At the DFT-r2SCAN level, polar orthorhombic ZrO₂ (space group Pca2_1) with 6.25% of the cations replaced by Mg and 6.25% by Mo (stress-free boundary conditions, one quasirandom Zr₂₈Mg₂Mo₂O₆₄ simulation cell, whole-cell polarization switching that swaps polar and spacer layers) (remark: not checked against measurements) shows an energy of the switched state relative to the initial state, with the dopant sites unchanged of 4.7 meV per formula unit and a ferroelectric polarization Ps along c, half of the total reversal 2P_s of 48.0 μC cm⁻².
According to r2SCAN+rVV10, the band of the antisymmetric deformation of CH3 bonded to N (the lower in wavenumber of 2 such; 2 modes per cell) at the reacting site before the step NMe2* → MeN=CH2* + H* (earlier: NMe2 is adsorbed alone) on pristine Mo(110) slab (supercell cross-section 1.1 nm²) (remark: not checked against measurements) has an integrated IR absorption intensity per cell, polarised along the surface normal of 0.0 km/mol.
At the DD-r2SCAN level, the bismuth–selenium complex (BiSi–SeSi) in Si (overall spin moment 0 μB when the defect charge is +1, 1 μB when it is 0) (remark: it has rearranged away from the named sites) shows a charge-state transition level (+/0) referenced to the VBM of 0.93 eV and a donor ionization energy (+/0) of 0.22 eV.
At the HSE06 band edges on the r2SCAN+rVV10 line-up level, the Mo(110)/wz-Al₀.₆₇Sc₀.₃₃N(0001)/Mo(110) heterostructure under short-circuit conditions (8 cation planes thick, ordered alloy with zigzag chains of the rarer cation, bcc Mo strained to fit the film, abrupt single-domain model, with Nb in place of the metal of the electrode's first plane at its top interface, polarized away from the top interface) (remark: this method missed its lab check) shows an n-type Schottky barrier with polarisation pointing away from the interface of 1.02 eV, an electron barrier height for polarization directed toward the interface of 1.80 eV, a φBp at the interface where P points from the electrode into the film of 3.25 eV and a hole barrier Φh at the interface with positive bound polarization charge of 2.47 eV.
At the DFT-r2SCAN level, Ga on Al's site next to interstitial H in α-Al2O3 (R-3c) (net spin 1 μB at charge -2 and 0 μB at charge -3, in a metastable form at charge -3) (remark: the pair isn't bound at some charges; one charge would lose its carrier to a band; from an extrapolated curve; such values missed their lab check) shows a relaxation energy in charge state -3, from the equilibrium geometry of charge state -2 of 1.23 eV and a Huang–Rhys factor in charge state -3, starting from the geometry of charge state -2 of 19.
At the HSE06 on r2SCAN geometries level, a Ga atom (bonded to 4 O; to 5 O without the defect; 2.37 Å from the defect) at an O vacancy (charge 0; the missing O was bonded to 1 In and 2 Ga; nearest metals In at 1.6 Å, Ga at 1.7 Å, Ga at 2.4 Å, Ga at 3.2 Å and Ga at 3.7 Å) in amorphous In-Ga-O with In:Ga = 1:2 (remark: such values missed their lab check; a learned potential made the glass) shows a ⁷¹Ga QCC (C_Q) of 31.5 MHz.
At the r2SCAN+rVV10 on rev-vdW-DF2 geometries level, an ordered monolayer of the sulfonic acid C8H18O3S (R-SO3H → RSO3* + H*, R = octyl, H* on a surface anion) on clean rutile SnO₂(110) (remark: not checked against measurements; sensitive to the slab's thickness; a small difference, which magnifies errors) shows a ΔE per added molecule (2.33 → 3.11 molecules/nm², ΔE < 0 favorable) of -2.4 eV.
At the HSE06 on r2SCAN geometries level, an O atom (bonded to 4 In; 3.98 Å from the defect) (the higher in coupling of 2 such) at interstitial H (charge +1; as a hydroxyl; nearest metals In at 2.6 Å, In at 2.6 Å, In at 2.6 Å, In at 2.8 Å and In at 3.2 Å) in amorphous In-Ga-O with In:Ga = 3:1 (remark: such values missed their lab check; a learned potential made the glass; includes a lasting rearrangement of the glass) shows an electric quadrupole coupling constant C_Q of the O-17 nucleus of 2.28 MHz.
According to DFT-HSE06, the magnesium–niobium complex (MgHf–NbHf) in monoclinic HfO₂ (P2₁/c, No. 14) (charge 0, spin 1/2, about C1 symmetry, nucleus: Hf with 7 O at 2.06 to 2.23 Å, 2.23 Å from the atom with the most spin) (remark: this charge is never the stable one; the isotropic part lacks core polarization) has a hafnium-177 hyperfine interaction tensor eigenvalue closest to zero of -15.9 MHz, a ¹⁷⁷Hf A-tensor eigenvalue of intermediate magnitude of -16.6 MHz and a ¹⁷⁷Hf principal hyperfine coupling constant (largest in magnitude) of -18.1 MHz.
According to ωB97X-D3(BJ), the formation of W(SiH₂CH₃)(CH₃)₅ from W(CH₃)₆ and SiH₂ via gas-phase insertion has a Hirshfeld charge on W in the product of 0.52 e and a Hirshfeld charge on Si in the product of 0.20 e.
At the HSE06 + Boltzmann transport with a constant mean free path level, Rh₄La₃Ge₄ (Immm, No. 71) (relaxed using the r2SCAN functional, a the shortest axis and c the longest) (remark: the same calculation in r2SCAN missed its lab check; so anisotropic that a polycrystal's value can lie far from the mean) shows a weak-field ordinary Hall coefficient at 295 K with the magnetic field along the a axis of 12.4 ×10⁻¹⁰ m³/C, an ordinary low-field Hall coefficient RH for B ∥ b at 295 K (negative for electrons) of -0.726 ×10⁻¹⁰ m³/C, a low-field ordinary Hall coefficient RH at 295 K for B ∥ c of -2.46 ×10⁻¹⁰ m³/C and an ordinary Hall effect (OHE) coefficient averaged over orientations at 295 K (weak field, negative for electrons) of 3.08 ×10⁻¹⁰ m³/C.
At the r2SCAN+rVV10 level, a reconstructed fluorinated β-Ga₂O₃(010) with terminal and bridging F, after replacing 2.2 O per nm² by 2 F each (1.37 nm^2 surface supercell) (remark: a rebuilt layer, which a real surface needn't reach; from a provisional projection) shows a mean ICOHP of the intact back bonds to F, O before the modification (lifted surface Ga bonded to 1 F of the added atoms) of -4.48 eV and a mean ICOHP of the intact back bonds to F, O after the modification (lifted surface Ga bonded to 1 F of the added atoms) of -5.54 eV.
At the r2SCAN ΔSCF on r2SCAN+rVV10 geometries level, an N atom (in C2H6NZr; bonded to 2 C and Zr) of the adsorbed product of the step O-H* + (O)2Zr(NMe2)2* → (O)3Zr(NMe2)* + HNMe2 (earlier: Zr(NMe2)4 binds at O-H and loses NMe2 as HNMe2, then the grafted group loses NMe2 as HNMe2 to another O-H) on non-crystalline SiO₂ carrying 4.1 OH per nm² of surface (surface coverage 0.69 nm⁻²) (remark: its lab check passed, but had no case like this; one small patch, and a learned potential made the glass; the surface is metastable, as it has a lower form; the product may have lower forms) shows a N 1s BE (vs. E_vac of the adsorbate-free surface, one-point calibration to experiment) of 403.90 eV.
According to RPBE on r2SCAN geometries, tantalum substituting for nickel (TaNi) in Al₃Ni₂ (P3̄m1, No. 164) (Δμi ≤ 0 and vacancy E_f ≥ 0 as the only bounds on the rich limits, no limits from other compounds) (remark: not checked against measurements; may not be converged with the cell's size) has a solution energy of Ta under Ni-rich conditions, relative to bulk Ta of 3.71 eV and a solution energy of Ta under Al-rich conditions, relative to bulk Ta of 2.22 eV.
At the r2SCAN ΔSCF on r2SCAN+rVV10 geometries level, an N atom (in C4H10NSi; bonded to 2 C and Si) of reacted SiMe2(NMe2)2 (split into C4H10NSi (on Ti), 2 × H (on Ti) and C2H6N (on Ti)) on pristine titanium (0001) substrate (surface coverage 0.84 nm⁻²) (remark: its lab check passed, but had no case like this; other products may be lower; the hole is probably overscreened in this small cell) shows a N 1s binding energy (referenced to the Fermi level, calibrated to one measured line) of 398.87 eV.
At the level of a mean-field microkinetic model on RPBE//rev-vdW-DF2 (worse than guessing on published processes), thermal ALD of ruthenium on Ru(101̄1) with RuCp(CO)2Et as the precursor and HCOOH as the co-reactant (doses: 10 Pa for 2 s then 100 Pa for 10 s, with 5 s purges) (remark: this model missed its lab check; the model has no sink for the precursor's carbon, so any that stays limits growth; no sign that the precursor is stable) shows a T_max of the ALD window (temperature scan from 50 to 400 °C) of 400 °C.
According to HISS, a near-interface hydrogen interstitial in SiO₂/4H-SiC(112̄0) (within amorphous SiO₂, 0.1 Å off interface 1, attached to 1 C in charge state q = +1, to 2 Si in charge state q = -1) (remark: one site in one model; its depth differs with its charge; the same calculation in HSE06 missed its lab check) has a trap energy ET − EV for the 0/-1 transition, with EV of 4H-SiC of 2.88 eV.
According to RPBE//r2SCAN+rVV10, the reaction GaCH3(g) + H* → GaH(CH3)* (insertion in a surface bond) at a surface Sn atom next to Ge on (2×1) phase of H-covered Ge(001) (periodic surface cell, 2.56 nm²) (remark: not checked against measurements) has an E_ads of the unreacted molecule (negative = bound) of 0.01 eV and a product energy referenced to the separated reactants of -1.01 eV.
According to DFT-r2SCAN, osmium on a lattice site (OsGe) in Ge (lowest-energy configuration for each charge state) has a relaxation volume in charge state 0 of -3.1 Å³, a strain derivative of the formation energy in charge state 0 under tensile biaxial strain in the (001) plane of 18 meV/% and a ∂E_form/∂ε for [110] uniaxial loading with free lateral relaxation, tensile strain positive, charge 0 of 9 meV/%.
According to rev-vdW-DF2, IrCp(CO)2 adsorbed on Ir(111) precovered with 1.2 (Cp) per nm² (cell cross-section 1.61 nm^2) (remark: an adsorbate's ring lies on the surface, and has nearly left its metal) has a minimum Ir(ads)-Ir(surf) bond distance of 2.58 angstrom, a nearest surface Ir distance from adsorbate C of 1.97 angstrom, a longest C-C bond length in the adsorbate of 1.52 angstrom, a maximum Ir–C bond distance in the adsorbate of 2.14 angstrom and a maximum C–O bond distance in the adsorbate of 1.19 angstrom.
According to DFT-r2SCAN, interstitially incorporated Rh in amorphous SrTiO₃ (charge state +1, averaged over cells) (remark: a learned potential made the glass) has a Bader charge of rhodium (Rh) at the beginning of the diffusion hop of 0.50 e, a total magnetization at the starting point of the migration path of 0.0 Bohr magnetons, a minimum Rh–neighbour separation at the beginning of the migration path of 2.03 angstrom and a strain energy of the amorphous host at the initial state of the hop of 1.39 eV.
At the DFT-r2SCAN level, an O atom (of a hydroxyl; neighbours Zn at 1.90 Å (which has 4 O), Zn at 1.95 Å (4 O), Ga at 2.26 Å (5 O); H at 1.005 Å; 1.01 Å from the defect) at interstitial H (charge +1; as a hydroxyl; nearest metals Ga at 2.3 Å, Zn at 2.4 Å, Zn at 2.4 Å, Ga at 2.7 Å and Ga at 3.0 Å) in amorphous In-Ga-Zn oxide (In:Ga:Zn = 1:4:1) (remark: not checked against measurements; a learned potential made the glass; without the cell's charged background, about 0.2 eV higher per unit of positive charge; with the core hole its sign may differ) shows an O 1s binding energy shift without final-state effects, relative to the O average in the defect-free film of 0.21 eV and an O 1s binding energy shift in the initial-state approximation, relative to the same atom without the defect of 0.45 eV.
At the r2SCAN+rVV10 level, the ligand transfer F* + TiCl4 → Cl* + TiFCl3, which hands Cl to a top Zr atom (originally bonded to 5 F and 3 O; already with 1 Cl in place of as many F) on fluorine-terminated m-ZrO₂(1̄11) with a F surface density of 18.0 nm⁻² (1.33 nm^2 surface supercell) (remark: not checked against measurements; the ligand ends on another atom; the starting surface has a lower form; the surface is metastable, as it has a lower form) shows a reaction energy at infinite separation of both reactants and products of 0.10 eV and an E_des of the gaseous product of 0.41 eV.
According to DFT-PBEsol, the band of the bend of OH bonded to Ga and In (the highest in wavenumber of 3 such; one mode per cell) at the reacting site before the step O-H* + AlMe3 → O-AlMe2* + CH4 on amorphous InGaZnO₄ surface carrying 6.9 × 10¹⁴ OH/cm² (supercell cross-section 1.2 nm²) (remark: not checked against measurements; one small patch, and a learned potential made the glass; rough, from few k-points) has an IR band intensity per simulation cell (sum over both field directions parallel to the surface) of 130 km/mol.
According to DFT-PBEsol, the band of the Hf-Cl stretch of Cl bonded to Hf (mixed with the In-O stretch of O bonded to Hf and two In; the higher in wavenumber of 2 such; one mode per cell) at the reacting site after the step HfCl4 → HfCl3* + Cl* on bare bixbyite In2O3(111) (1.8 nm² cell) (remark: not checked against measurements; the product may have lower forms) has an integrated IR absorption intensity per cell, polarised along the surface normal of 0.1 km/mol.
According to transition-state theory on r2SCAN+rVV10, the reaction P=O + HCl → P(Cl)-OH of one molecule with one P=O bond in phosphosilicate glass with one P to eight Si (modelled as Si32P4O74) (at one 1.45 Å bond picked for a low transition state, with the attacked P bonded to 4 O, and the double bond's O to 1 P) (remark: not checked against measurements; the glass is a bond-switching model; may be several orders of magnitude too high; the highest of 2 saddles; no tunnelling or back reaction) has a base-10 logarithm of the unimolecular rate constant in s⁻¹ for reaction of the pre-reactive complex at 25 °C of -7.5 and a decadic logarithm of the rate in s⁻¹, normalised per bond, with the dissolved molecules in equilibrium with 1 bar of gas at 25 °C of -9.2.
At the r2SCAN+rVV10//rev-vdW-DF2 level, the transfer of one chlorine atom from NiCl₂* to the surface, leaving NiCl*, on NiAl(110) (Al/Ni-terminated, 5.3 preadsorbed C₂H₅/nm²) (cell cross-section 0.94 nm^2) (remark: the same calculation in rev-vdW-DF2 missed its lab check on clean surfaces' barriers; the layer rearranges into a lower form than its reference; the layer has a lower arrangement that the search missed; the saddle has no imaginary mode on a rigid slab; counts from the reactant's rearranged layer; the top may be too high, as its layer is in a higher form than the reactant's) shows an ETS − EIS, with the adsorbed reactant as initial state of 0.53 eV.
According to rev-vdW-DF2, Ti(CH₃)Cl₃* + H* → Ti(CH₃)Cl₂* + HCl* on the Si-terminated C49-TiSi₂(021) surface (lattice parameters a < c < b) (remark: this method puts whole depositions too far uphill; an adsorbed state has a lower form, perhaps behind a barrier; the surface itself rearranges) has a ΔE of reaction with adsorbates at infinite separation of 0.19 eV.
At the rev-vdW-DF2 level, the Nb_Si defect 0.6 Å beneath the Ni-terminated (100) surface of δ-Ni₂Si (shortest axis b, longest axis c) (remark: this method missed its lab check on pure metals; the clean slab may be magnetic) shows an E_sub (Nb replacing Si, solid Nb and Si as references) of 1.75 eV.
At the DFT-r2SCAN level, a Zn atom (bonded to 4 O; 3.95 Å from the defect) at an O vacancy (charge +2; the missing O was bonded to 2 Ga and 1 Zn; nearest metals Ga at 2.1 Å, Zn at 2.1 Å, Ga at 2.5 Å, Zn at 2.8 Å and Ga at 3.1 Å) in amorphous Ga-Zn oxide (Ga:Zn = 2:1) (remark: such values missed their lab check; a learned potential made the glass; includes a lasting rearrangement of the glass) shows a ⁶⁷Zn quadrupolar coupling constant C_Q of -19.2 MHz and an EFG asymmetry parameter η of 0.89.
At the r2SCAN with semicore states level, a Zn atom (bonded to 4 O at 1.88 to 2.08 Å) in In-Ga-Zn oxide (amorphous, 5:1:6 metal atomic ratio) (sample 5, generated by quenching, no defect introduced) (remark: such values missed their lab check; a learned potential made the glass) shows a ⁶⁷Zn quadrupolar coupling constant C_Q of -21.7 MHz.
At the PBEsol on HSE06 geometries level, the nitrogen–vacancy complex (NO–VO) in ZrSiO₄ (I4₁/amd, No. 141) (charge 0, spin 1/2, about Cs symmetry, nucleus: Zr with 1 N at 2.11 Å and 7 O at 2.14 to 2.34 Å, 3.55 Å from the atom with the most spin) (remark: this charge is never the stable one) shows an e²qQ/h (⁹¹Zr) of -31.8 MHz and an atomic spin population (Voronoi partitioning) of 0.026 electrons.